When an isolated neutral N–Nb atom pair (energies in the center-of-mass system, classical scattering by the repulsive branch of the lowest state identified) is calculated with scalar-relativistic CCSD(T) (remark: not checked against measurements; less sure, as one determinant describes the pair poorly), the transport cross section at 100 eV is 2.46 Å², the transport cross section at 300 eV is 1.53 Å² and the transport cross section at 1000 eV is 0.737 Å².
When an isolated pair of neutral Ca and Ba atoms (lowest electronic state found, classical scattering by the repulsive part of the potential, by centre-of-mass energy) is calculated with scalar-relativistic PBE0 (remark: not checked against measurements), the transport cross section at 100 eV is 5.11 Å² and the transport cross section at 300 eV is 2.99 Å².
We ran scalar-relativistic Hartree-Fock on an isolated neutral Y–Bi atom pair (energies in the center-of-mass system, classical scattering by the repulsive branch of the lowest state identified) (remark: not checked against measurements) and found that its transport cross section at 100 eV is 6.09 Å², its transport cross section at 300 eV is 3.76 Å², its transport cross section at 1000 eV is 2.10 Å² and its transport cross section at 3000 eV is 1.15 Å².
We ran scalar-relativistic PBE0 on an isolated neutral O–Sb atom pair (energies in the center-of-mass system, classical scattering by the repulsive branch of the lowest state identified) (remark: not checked against measurements) and found that its transport cross section at 100 eV is 3.13 Å², its transport cross section at 300 eV is 1.84 Å², its transport cross section at 1000 eV is 0.902 Å² and its transport cross section at 3000 eV is 0.410 Å².